Computed values

With DFT (LDA), we obtain for Mg2STe (P3m1) (-2% uniaxial strain along [0001]) a strain energy per atom of 1.603 meV atom⁻¹ and a σ_uniaxial (tensile > 0) of -0.911 GPa.

Calculations on rhombohedral Ca2LaNbO6 (R3) ((0001) biaxial strain, ε = +1%) with DFT (r2SCAN) yield a strain energy per atom of 2.230 meV atom⁻¹ and a mean biaxial stress (tension positive) of 2.460 GPa.

Calculations on rhombohedral Al4P2AsSb (R3m) (+3% equibiaxial strain in (0001), other strain components zero) with GFN1-xTB (tight binding) yield a strain energy per atom of 18.81 meV atom⁻¹ and a mean biaxial stress (tension positive) of 4.190 GPa.

Calculations on Cd2OTe (I-42d) (-1.5% biaxial strain in the (001) plane) with PET-OMat-S (machine-learned potential) yield a strain energy per atom of 1.540 meV atom⁻¹ and a mean biaxial stress (tension positive) of -0.651 GPa.